Computed values

[HSE06 on r2SCAN geometries] amorphous-phase InGaZnO4, H atom (of a hydroxyl; nearest O at 1.015 and 1.55 Å; its O has Ga at 1.88 Å (which has 4 O), Ga at 2.06 Å (6 O), In at 2.57 Å (6 O)) at interstitial H (charge -1; as a hydroxyl; nearest metals Ga at 2.4 Å, Ga at 2.5 Å, Ga at 2.7 Å, In at 2.8 Å and Ga at 2.9 Å) (remark: such values missed their lab check, which had only other elements; a learned potential made the glass; it may ionize in a larger cell; metals trap two of the electrons, and in HSE06 such forms are almost never as stable as charge +1): quadrupolar coupling C_Q(²H) = 0.158 MHz, electric field gradient asymmetry parameter = 0.10